| compound | system | method | remark | oxygen-17 quadrupolar coupling C_Q [MHz] | quadrupole asymmetry parameter η |
|---|---|---|---|---|---|
| low-density a-InGaZnO₄ model with ρ = 5.24 g·cm⁻³ | O atom (bonded to 1 Ga and 3 Zn; 2.88 Å from the defect) at interstitial H (charge -1; as H on metal; nearest metals Zn at 1.7 Å, Zn at 1.8 Å, Zn at 3.5 Å, Ga at 3.6 Å and In at 3.7 Å) | DFT (r2SCAN) | such values missed their lab check; a learned potential made the glass; usually not the lowest form at this charge; includes a lasting rearrangement of the glass | 3.38 | 0.60 |